Formula; Symmetry; Case; Functional; Remark; Result
Sn2Sr3S7; No. 55; (010)-oriented surface; r²SCAN+rVV10; -; surface energy 0.68 J/m²
RhAg2F6; No. 136; -; HSE06; -; calculated least direct gap 0.96 eV
ScGeIF5; No. 8; -; r²SCAN+rVV10; -; "density 3.23 g/cm³; energy above competing phases 135 meV/atom; cohesive energy 4.67 eV/atom"
Bi4Se5; No. 166; -; r²SCAN+rVV10; -; formation energy -0.40 eV per atom
FeLi2F4; No. 63; -; r²SCAN+U; -; volume 9.3 Å³ per atom
ordered Hg0.5Cd0.5O; No. 12; -; r²SCAN+rVV10; -; "density 9.52 g/cm³; energy above competing phases -13 meV/atom; cohesive energy 2.84 eV/atom"
CuCF6; No. 4; -; r²SCAN+rVV10; -; formation energy -1.92 eV per atom
Mo9Si; No. 2; -; r²SCAN; -; formation energy 0.00 eV per atom
Li2AgSiO4; P42/m; -; r²SCAN; -; "largest atomic moment 0.43 μB; magnetisation 0.00 T; lead of parallel spins over the best other order -4 meV per magnetic atom"
NaBaWMoO6; F-43m; -; r²SCAN+U; -; formation energy -2.46 eV per atom
PdAs2S4; R-3m; -; r²SCAN+rVV10; -; calculated band gap 1.32 eV
BaSbS2F; No. 62; -; HSE06+D3; -; volume 23.7 Å³ per atom
EuTa2S6; P-1; -; r²SCAN; -; formation energy -1.35 eV per atom
Nb4Fe7Ge; P-3m1; double counting: fixed, bands: pbesol, kelvin: 600; PBEsol+DMFT at 600 K with a fixed double counting; -; magnetic ions' share of the states at the poorer edge of the gap by DMFT, taken as 0 if there is no gap or a wide band sets it 0.00 %
calcium magnesium oxide; No. 36; -; r²SCAN; -; "density 3.14 g/cm³; energy above competing phases 82 meV/atom; cohesive energy 5.38 eV/atom"
NbAuMnS4; No. 23; -; HSE06+D3; -; calculated band gap 1.72 eV
SmAsS; Pnma; U: 5, valence: 3; r²SCAN+U, with Sm³⁺ and U = 5 eV; -; "position of the highest filled 4f level by r2SCAN+U -5.7 eV; position of the lowest empty 4f level by r2SCAN+U 0.20 eV"
ThNi2Al3; P6/mmm; (11-20) surface, no spin; r²SCAN; -; surface energy 1.78 J/m²
Sr13La6O19; R-3; -; r²SCAN; -; calculated band gap 0.17 eV
Bi4Ba3Cs2; No. 62; -; r²SCAN; -; electronic permittivity by r2SCAN 9.00
Fe5Nb4Sb4; No. 215; (111)-oriented surface; r²SCAN; -; surface energy 1.67 J/m²
VMg4O5; No. 166; -; r²SCAN+U; -; "largest atomic moment 2.16 μB; magnetisation 0.00 T; lead of parallel spins over the best other order -325 meV per magnetic atom"
RuScNi2Ba4O12; No. 160; (01-12)-oriented surface; r²SCAN+U; may be polar; surface energy 0.96 J/m²
CrMg3N4; No. 31; -; r²SCAN; -; "shear modulus 60 GPa; Young's modulus 156 GPa"